Computed values

ωB97M-V/SMD//B3LYP-D4 predicts that the aqueous cleavage of the Ge-Ge bond of GeH(GeH3)2-GeH3 (a cluster model of germanium) by water (helped by NH3) (3 further explicit waters, etchant at 1 mol/L, direct path with no adduct) (remark: this method missed its lab check; the change with temperature is unreliable; ωB97M-V's barriers for Ge and SiGe are far above those from measured etch rates) has a Gibbs energy barrier at 80 °C (largest rise from the reactants or any minimum reached first) of 158.6 kJ/mol and a log10 of the Eyring rate per bond in s⁻¹ (80 °C, 1 mol/L of etchant) of -10.6.
HSE06 on r²SCAN geometries predicts that an O atom (bonded to 2 Ga and 1 Zn at 1.84 to 2.03 Å) in amorphous InGaZnO_x (In/Ga/Zn molar ratio 1/1/2) (quenched structure 8, no defects) (remark: such values missed their lab check; a learned potential made the glass) has a quadrupole coupling C_Q of ¹⁷O of 4.09 MHz.
HSE06 ΔSCF on r²SCAN+rVV10 geometries gives a surface Hf atom (bonded to 7 O, and to Cl of the adsorbate; 3.3 Å below the adsorbate-free surface's top heavy atom) beside intact adsorbed SiMe2Cl2 on a-HfO2 functionalized with OH at 6.7 groups/nm² (coverage = 0.84/nm2) (remark: its lab check passed, but had no case like this; one small patch, and a learned potential made the glass; at best metastable, as a reacted form is lower; a bond of the surface opens; less sure for a transition metal in a compound) a core-level Hf 4f7/2 binding-energy shift (relative to the substrate's own line) of 0.45 eV.
ωB97M-V//ωB97X-D3(BJ) gives the gas-phase dissociative ionization e⁻ + YH(NEtMe)2 → YH(NEtMe) + NEtMe⁺ (rearranged) + 2 e⁻ (remark: not checked against measurements) a thermochemical threshold energy at 0 K of 8.90 eV.